## FeIr in #8
r2SCAN results
bulk modulus K: 236 GPa